Calculated properties

When SnZnTeO6 (Pbcn) is calculated with DFT-HSE06, the ΔHf is -1.26 eV/atom.